First-principles data

Crystal	Case	Theory	Remark	ΣI_IR of their stretches (after the step, E ∥ surface normal) [km/mol]
OH-terminated amorphous SiO2 (4.1 OH nm⁻²)	those unreacted O-H bonds that were held in place (4 per cell) around the step O-H* + SiCl4 → O-SiCl3* + HCl, cell area 1.5 nm²	finite-field PBEsol	not checked against measurements; one small patch, and a learned potential made the glass; another conformer than in r2SCAN+rVV10; the product may have lower forms; each bond is taken as a local mode	38